Computed values

r2SCAN predicts that RuTiSrKO₆ (space group Pmmm) has a maximum local magnetic moment of 1.33 μ_B, a saturation magnetization of 0.00 T and an energy change from FM to the most stable non-FM ordering of -245 meV per magnetic atom. r²SCAN+rVV10 predicts that YMoSe₃ (yttrium molybdenum selenide) (space group P4/mmm) has a maximum local magnetic moment of 1.92 μ_B, a saturation magnetization of 0.00 T, a magnitude of the spin polarization at the Fermi level of 0.00 % and an energy change from FM to the most stable non-FM ordering of -150 meV per magnetic atom. r2SCAN gives Cu₁₁O₅ (copper oxide) (space group P-1) a maximum local magnetic moment of 0.57 μ_B, a saturation magnetization of 0.01 T, a magnitude of the spin polarization at the Fermi level of 28 % and an energy change from FM to the most stable non-FM ordering of -29.5 meV per magnetic atom. r2SCAN gives Ba₂Co₅P₄ (barium cobalt phosphide) (space group C2/m) a maximum local magnetic moment of 0.81 μ_B, a saturation magnetization of 0.00 T, a magnitude of the spin polarization at the Fermi level of 0.00 % and an energy change from FM to the most stable non-FM ordering of -12 meV per magnetic atom.